When Zr2InN [P63/mmc] (-1.5% biaxial strain in the (0001) plane) is calculated with DFT-PBEsol, the density of states within about 0.2 eV of the Fermi level is 0.375 states/eV per atom, the energy relative to the unstrained cell is 6.145 meV/atom and the mean in-plane stress, positive in tension is -4.191 GPa. We ran DFT-PBEsol on NbTiGe [I4/mmm] (same cell size and shape as HfTiGe) and found that its density of states within about 0.2 eV of the Fermi level is 0.713 states/eV per atom. When ScZnGa₂ [R-3m] is calculated with DFT-PBEsol, the density of states within about 0.2 eV of the Fermi level is 0.361 states/eV per atom, the mean Fermi velocity is 5.626 10⁵ m/s, the shear modulus (Hill average) is 45.18 GPa, the Young's modulus (Hill average) is 114.5 GPa, the elastic constant C11 is 168.6 GPa and the elastic constant C12 is 52.62 GPa. When Sn₃Cu₂In [P-6m2] (same cell size and shape as Ag₃Cu₂In) is calculated with DFT-r2SCAN, the density of states within about 0.2 eV of the Fermi level is 0.355 states/eV per atom, the Drude plasma energy (mean over directions) is 9.011 eV, the Drude plasma energy (in the basal plane) is 10.01 eV, the Drude plasma energy (along c) is 6.589 eV, the resistivity times mean free path, ρλ (mean over directions) is 7.995 10⁻¹⁶ Ω m² and the resistivity times mean free path, ρλ (in the basal plane) is 7.037 10⁻¹⁶ Ω m². When PtAg₃ [Pm-3m] (uniaxial strain ε = -1% along [001]) is calculated with DFT-HSE06, the density of states within about 0.2 eV of the Fermi level is 0.255 states/eV per atom, the mean Fermi velocity is 10.98 10⁵ m/s, the energy relative to the unstrained cell is 0.155 meV/atom and the uniaxial stress, positive in tension is -0.448 GPa. When Ni3SnN [Pm-3m] (+3% biaxial strain in the (111) plane) is calculated with DFT-PBEsol, the density of states within about 0.2 eV of the Fermi level is 0.740 states/eV per atom, the energy relative to the unstrained cell is 11.70 meV/atom and the mean in-plane stress, positive in tension is 5.368 GPa. We ran rVV10 on tantalum diarsenide (TaAs₂) [P6₂22] (pressurized to 10 GPa) and found that its density of states within about 0.2 eV of the Fermi level is 0.547 states/eV per atom. When TiW₃ [P2/m] is calculated with DFT-r2SCAN, the density of states within about 0.2 eV of the Fermi level is 0.850 states/eV per atom, the mean Fermi velocity is 4.159 10⁵ m/s, the Drude plasma energy (mean over directions) is 6.238 eV and the resistivity times mean free path, ρλ (mean over directions) is 7.462 10⁻¹⁶ Ω m². We ran HISS+SOC on C15 NbCr₂ (uniaxial strain ε = -0.8% along [001]) and found that its density of states within about 0.2 eV of the Fermi level is 0.559 states/eV per atom, its energy relative to the unstrained cell is -0.167 meV/atom and its uniaxial stress, positive in tension is 0.790 GPa. When WAl [P4/mmm] is calculated with DFT-HSE06, the density of states within about 0.2 eV of the Fermi level is 0.442 states/eV per atom and the mean Fermi velocity is 8.735 10⁵ m/s. When CaB2C2 [Pnnm] is calculated with DFT-PBEsol, the density of states within about 0.2 eV of the Fermi level is 0.078 states/eV per atom, the shear modulus (Hill average) is 106.7 GPa, the Young's modulus (Hill average) is 251.1 GPa, the Poisson's ratio (Hill average) is 0.177, the longitudinal speed of sound in a polycrystal is 10.18 km/s and the transverse speed of sound in a polycrystal is 6.375 km/s. When VIr₃ [Pm-3m] is calculated with DFT-r2SCAN, the density of states within about 0.2 eV of the Fermi level is 0.484 states/eV per atom, the mean Fermi velocity is 5.198 10⁵ m/s, the Drude plasma energy (mean over directions) is 5.581 eV and the resistivity times mean free path, ρλ (mean over directions) is 10.77 10⁻¹⁶ Ω m². We ran DFT (LDA) on LaO2 [P-1] and found that its density of states within about 0.2 eV of the Fermi level is 0.747 states/eV per atom. We ran DFT-HSE06 on W₃Rh [Pm-3n] and found that its density of states within about 0.2 eV of the Fermi level is 0.747 states/eV per atom, its shear modulus (Hill average) is 140.7 GPa, its Young's modulus (Hill average) is 368.1 GPa, its elastic constant C11 is 644.6 GPa, its elastic constant C12 is 157.6 GPa and its elastic constant C44 is 95.80 GPa. When ordered PtGe₀.₅Si₀.₅ [Fm-3m] is calculated with DFT-HSE06, the density of states within about 0.2 eV of the Fermi level is 0.264 states/eV per atom and the mean Fermi velocity is 11.98 10⁵ m/s. When Ba₂N₂F [C2/c] ((001) in-plane biaxial strain of +2%) is calculated with rev-vdW-DF2, the density of states within about 0.2 eV of the Fermi level is 0.386 states/eV per atom. We ran DFT-r2SCAN on IrCuAl4 [I422] and found that its density of states within about 0.2 eV of the Fermi level is 0.329 states/eV per atom, its Drude plasma energy (mean over directions) is 5.767 eV, its Drude plasma energy (in the basal plane) is 6.129 eV, its Drude plasma energy (along c) is 4.965 eV, its resistivity times mean free path, ρλ (mean over directions) is 12.02 10⁻¹⁶ Ω m² and its resistivity times mean free path, ρλ (in the basal plane) is 10.64 10⁻¹⁶ Ω m². When LaPtGa₃ [I4mm] is calculated with DFT-r2SCAN, the density of states within about 0.2 eV of the Fermi level is 0.422 states/eV per atom. When Sn₃SSe₃Te₂ [P3m1] (same cell size and shape as Pt₃SSe₃Te₂) is calculated with DFT-r2SCAN, the density of states within about 0.2 eV of the Fermi level is 0.250 states/eV per atom. We ran DFT-r2SCAN on BSi₂Sb [I-42d] (same cell size and shape as BSi₂As) and found that its density of states within about 0.2 eV of the Fermi level is 0.057 states/eV per atom. We ran DFT-PBEsol on CaZn2In [P4/mmm] (on the lattice of CaAu2In) and found that its density of states within about 0.2 eV of the Fermi level is 0.522 states/eV per atom, its mean Fermi velocity is 7.709 10⁵ m/s, its Drude plasma energy (mean over directions) is 7.528 eV, its Drude plasma energy (in the basal plane) is 7.132 eV, its Drude plasma energy (along c) is 8.263 eV and its resistivity times mean free path, ρλ (mean over directions) is 8.394 10⁻¹⁶ Ω m². When CdY₂ScC [P4/mmm] is calculated with OFR2, the density of states within about 0.2 eV of the Fermi level is 0.807 states/eV per atom. When HfBC [P6₃/mmc] is calculated with TASK, the density of states within about 0.2 eV of the Fermi level is 0.347 states/eV per atom. When SnWSSe₃ [P3m1] (same cell size and shape as TiWSSe₃) is calculated with DFT-PBEsol, the density of states within about 0.2 eV of the Fermi level is 0.248 states/eV per atom. When 1T-NbTe2 [P-3m1] is calculated with HSE06+D3(BJ), the density of states within about 0.2 eV of the Fermi level is 0.495 states/eV per atom and the mean Fermi velocity is 5.871 10⁵ m/s. When Ta2MoN3 [R32] (+1% uniaxial strain along [0001]) is calculated with vdW-DF3-opt1, the density of states within about 0.2 eV of the Fermi level is 0.397 states/eV per atom, the energy relative to the unstrained cell is 2.142 meV/atom and the uniaxial stress, positive in tension is 6.712 GPa. When B2 PdCu [Pm-3m] is calculated with DFT-r2SCAN, the density of states within about 0.2 eV of the Fermi level is 0.839 states/eV per atom and the mean Fermi velocity is 3.410 10⁵ m/s. We ran AM05 on PtAu₂ [C2/m] (uniaxial strain ε = +1.2% along [100]) and found that its density of states within about 0.2 eV of the Fermi level is 0.511 states/eV per atom. When Y2BiO2 [I4/mmm] (+4.5% uniaxial strain along [100]) is calculated with AM05, the density of states within about 0.2 eV of the Fermi level is 0.132 states/eV per atom. We ran DFT-r2SCAN on Hf₂InN [P6₃/mmc] ((11-20) in-plane biaxial strain of +2%) and found that its density of states within about 0.2 eV of the Fermi level is 0.355 states/eV per atom, its energy relative to the unstrained cell is 13.02 meV/atom and its mean in-plane stress, positive in tension is 5.957 GPa. When CaC2-type yttrium dicarbide (uniaxial strain ∥ [110]: +2%, transverse dimensions constant) is calculated with N12, the density of states within about 0.2 eV of the Fermi level is 0.259 states/eV per atom, the mean Fermi velocity is 9.168 10⁵ m/s, the energy relative to the unstrained cell is 3.528 meV/atom and the uniaxial stress, positive in tension is 4.041 GPa. When ordered CaGa₁.₅Al₀.₅ [Cm] is calculated with DFT (LDA), the density of states within about 0.2 eV of the Fermi level is 0.339 states/eV per atom.